{"compound": "trigonal Pt₂Ni₃Pb₄ intermetallic", "space_group": "P3m1, No. 156", "method": "HSEsol", "volume [Å³ per atom]": 18}
{"compound": "chalcopyrite ZnSiAs2", "space_group": "I-42d", "system": "+3.6% uniaxial strain along [001], other dimensions held", "method": "N12", "mean electron effective mass [electron masses]": 0.06}
{"compound": "cubic Co₇Au intermetallic", "space_group": "Fm3̄m, No. 225", "method": "PBEsol+DMFT", "largest lasting moment of a d shell in the paramagnet [μB]": 1.131, "largest instantaneous moment of a d shell [μB]": 1.747, "mass enhancement of the quasiparticles": 3.089}
{"compound": "Co2FeNi6", "space_group": "C2/m", "method": "GGA-PBEsol", "density of states within about 0.2 eV of the Fermi level [states/eV per atom]": 1.068, "spin polarisation near the Fermi level [%]": -68.94, "largest spin moment on one atom [μB]": 2.646}
{"compound": "PtCd2Ag2", "space_group": "Cm", "method": "HSE", "density of states within about 0.2 eV of the Fermi level [states/eV per atom]": 0.276}
{"compound": "orthorhombic ZnHgMg₂SeTe₃", "space_group": "Pmm2, No. 25", "method": "HSE", "volume [Å³ per atom]": 31}
{"compound": "tetragonal Zr₅Ru₄Co intermetallic", "space_group": "P4/mmm, No. 123", "method": "PET-MAD-S 1.6 (machine-learned potential)", "volume [Å³ per atom]": 17}
{"compound": "monoclinic TaNb₂Ni₂Al₇ intermetallic", "space_group": "Cm, No. 8", "system": "+3% uniaxial strain along [010], other dimensions held", "method": "HSE", "calculated band gap [eV]": 0.0}
{"compound": "orthorhombic titanium tantalum carbide (Ti₃TaC₃)", "space_group": "Cmcm, No. 63", "system": "+1.6% biaxial strain in the (010) plane, other dimensions held", "method": "GGA-PBEsol", "density of states within about 0.4 eV of the Fermi level [states/eV per atom]": 0.378, "energy relative to the unstrained cell [meV/atom]": 10.35, "mean in-plane stress, positive in tension [GPa]": 8.721}
{"compound": "tetragonal cesium copper hydride (Cs₂CuH₄)", "space_group": "I4/mmm, No. 139", "method": "GGA-PBEsol", "volume [Å³ per atom]": 23}
{"compound": "triclinic C₂₈H₂₄N₂O₄S₄", "space_group": "P1̄, No. 2", "system": "at 2 GPa", "method": "rVV10", "remark": "doubtful: the cell isn't fully relaxed; without LO-TO splitting", "highest zone-center phonon frequency [cm⁻¹]": 3172}
{"compound": "rhombohedral zirconium tungsten nitride (Zr₄WN₅)", "space_group": "R3̄m, No. 166", "method": "MACE-MPA-0 (machine-learned potential)", "elastic constant C44 [GPa]": 134.4, "Poisson's ratio (Hill average)": 0.315, "longitudinal speed of sound in a polycrystal [km/s]": 6.773, "transverse speed of sound in a polycrystal [km/s]": 3.518, "elastic Debye temperature [K]": 513.9}
{"compound": "rhombohedral silver thallium sulfide (AgTlS₂)", "space_group": "R3̄m, No. 166", "method": "PET-OMat-S (machine-learned potential)", "volume [Å³ per atom]": 21}
{"compound": "Cr3Au5", "space_group": "Cmmm", "system": "+1.5% biaxial strain in the (001) plane", "method": "r²SCAN", "remark": "not the ground state", "density of states within about 0.2 eV of the Fermi level [states/eV per atom]": 0.463, "spin polarisation near the Fermi level [%]": 33.31, "largest spin moment on one atom [μB]": 3.941}
{"compound": "orthorhombic nickel boride (Ni₅B₂)", "space_group": "Cmmm, No. 65", "method": "rVV10", "volume [Å³ per atom]": 9}
{"compound": "hexagonal N", "space_group": "P6₃/mmc, No. 194", "method": "HSE06+D3", "remark": "doubtful: two programs disagree under rev-vdW-DF2", "volume [Å³ per atom]": 22}
{"compound": "B20 CrSi", "system": "-3% uniaxial strain along [110]", "method": "GGA-PBEsol", "density of states within about 0.2 eV of the Fermi level [states/eV per atom]": 1.042, "energy relative to the unstrained cell [meV/atom]": 12.08, "uniaxial stress, positive in tension [GPa]": -10.82}
{"compound": "cubic TaCo₂ intermetallic", "space_group": "Fd3̄m, No. 227", "method": "HISS", "density of states within about 0.2 eV of the Fermi level [states/eV per atom]": 0.636, "spin polarisation near the Fermi level [%]": -2.55, "largest spin moment on one atom [μB]": 1.737}
{"compound": "tetragonal NaHSe", "space_group": "P4mm, No. 99", "method": "HSE06+D3(BJ)", "median energy of the optical transitions [eV]": 7.587}
{"compound": "CFN", "space_group": "I4mm", "method": "N12", "remark": "doubtful", "hole mass (harmonic mean over directions) [m_e]": 5.101}
{"compound": "alpha-PdTi", "system": "-3.6% uniaxial strain along [100], other dimensions held", "method": "HSE", "density of states within about 0.2 eV of the Fermi level [states/eV per atom]": 0.695, "mean Fermi velocity [10⁵ m/s]": 3.980, "energy relative to the unstrained cell [meV/atom]": 18.00, "uniaxial stress, positive in tension [GPa]": -10.93}
{"compound": "hexagonal platinum sulfide (PtS₂)", "space_group": "P6₃mc, No. 186", "method": "HSE12s", "mean electron effective mass [electron masses]": 0.33}
{"compound": "monoclinic HgCd₅S₅Se", "space_group": "Cm, No. 8", "method": "GGA-PBEsol", "hole mass (harmonic mean over directions) [m_e]": 0.243}
{"compound": "Hg4Be3Se2Te5", "space_group": "R3m", "method": "r²SCAN", "formation energy [eV per atom]": -0.3}